DFT results

Within DFT-r2SCAN, Zn substituting for Ge (4-fold site) in Ge3N4 (I41/amd) (1 in 12) is found to have a substitution energy E_sub of 3.04 eV.
Hg substituting for Ga (9-fold site) in YPd6Ga4 (P-6m2) (1 in 12) was studied in HISS, where its DOS within ~0.4 eV of E_F equals 0.318 states/eV per atom.